Simulation summary

With DFT-PBEsol, we obtain for zinc-blende Si0.5Ge0.5 (+2% (110) biaxial strain) a V/N of 21.9 Å³ per atom.